First-principles data

GaAl2As3 (P3m1, #156) by GW (G₀W₀@PBE) => calculated direct band gap 1.682 eV
HfV5CN5 (P3m1), -2.4% biaxial strain in the (0001) plane by DFT (r2SCAN) => volume per atom 9 A^3/atom
NaZn2 (P6/mmm, #191), at 8 GPa by SevenNet-0 (machine-learned potential) => volume per atom 17 A^3/atom
defect chalcopyrite manganese gallium sulfide, spins alternating (001) planes by DFT-PBE => magnetic moment per atom 0.0 μB per atom
HfAg3 (P63/mmc, #194) by DFT-PBEsol => calculated bandgap 0.0 eV
ordered InTe0.5Se0.5, 2D sheet by DFT-PBEsol => average in-plane Young's modulus Y2D 45.91 N/m
CsKNO8I (I-4m2), -1.2% uniaxial strain along [110] by DFT-PBE => volume per atom 20 A^3/atom
ordered Sc0.75In0.25N (C2/m, #12), -0.5% biaxial strain in the (001) plane by PET-OMAD-S+D3(BJ) (machine-learned potential) => volume per atom 11 A^3/atom
ordered W0.5Mo0.5S2 (P-3m1, #164) by GFN1-xTB (tight binding) (remark: doubtful: it relaxed to a cell whose proportions differ from the given one's by over 8%) => Hill-averaged shear modulus GH 30.90 GPa, modulus of elasticity (Hill average) 78.89 GPa, single-crystal elastic constant C11 178.0 GPa, single-crystal elastic constant C12 40.67 GPa, single-crystal elastic constant C13 13.35 GPa
PtAsF, 2D sheet, +3% uniaxial strain in its plane, at right angles to a shortest lattice vector, other dimensions held by DFT (LDA) (remark: without LO-TO splitting) => maximum zone-center phonon frequency (no LO-TO splitting) 340 cm⁻¹
MoReS4, 2D sheet by DFT-PBEsol => a-axis length 3.086 angstrom, b lattice parameter 5.462 angstrom, mean distance to the closest neighbouring atom 2.380 angstrom, thickness between the outermost atoms 3.292 angstrom
Cd2AuAg (Fm-3m, #225) by DFT-PBEsol => lowest optical phonon frequency at Γ (imaginary shown as negative) 84.94 cm⁻¹